crystal & symmetry & case & theory & remark & result \\
\hline
AgMnTiS4 & Imma & - & DFT (LDA) & - & DOS within ~0.4 eV of E$_F$ 0.548 states/eV per atom; maximum local spin moment 2.794 μB \\
Zr2Co3Al & P63/mmc & (10-10) surface, 4.4 Å film & hybrid DFT (HSE06) & doubtful & work function 3.4 eV \\
YHOSe(010) surface & #11 & 17.8 Å film & hybrid DFT (HSE06) & - & film thickness measured between the outermost atomic centers 17.47 angstrom; minimum nearest-neighbour distance 0.960 angstrom \\
SrRuO3 & I4/mcm & Al substituting for Ru, 12.5% Al & DFT (PBEsol) & - & DOS within ~0.4 eV of E$_F$ 0.496 states/eV per atom; spin polarization near the Fermi level -4.17 %; total spin moment per cell 11.9 μB; maximum local spin moment 1.264 μB \\
L21 TiCu$_2$Al & - & - & PBEsol+DMFT & - & long-time d-shell moment in the paramagnet (maximum over sites) 0.136 μB; maximum instantaneous local moment of a d shell 1.661 μB \\
Sr$_2$AuCu(010) surface & #11 & 6.7 Å film & DFT (PBEsol) & - & work function 2.9 eV \\
Ti$_5$WGe$_2$Si$_2$(100) surface & #65 & 7.1 Å film & rev-vdW-DF2 & - & theoretical bandgap energy 0.0 eV \\
Cu$_2$HgSnSe$_3$S & #8 & - & DFT (r2SCAN) & - & average volume per atom 24 Å3/atom \\
MoFeO4Cl & P4/nmm, #129 & freestanding sheet, number of layers: 2 & TASK & not the ground state & conduction band minimum below the vacuum level 6.6 eV \\
AgGaP$_2$Se$_4$S$_2$ & #5 & - & DFT (r2SCAN) & doubtful: it includes the strain energy of another functional's geometry & E$_f$ -0.3 eV/atom \\
Sr$_3$Mg$_3$In$_8$ & #71 & Y substitutional on Sr (Y$_{Sr}$) (17-fold site), 16.7% Y & r2SCAN+SOC & - & DOS within ~0.4 eV of E$_F$ 0.343 states/eV per atom \\
Ti$_4$CP$_2$N(11-20) surface & #164 & 6.3 Å film & DFT (r2SCAN) & - & surface energy γ 2.2 J/m2 \\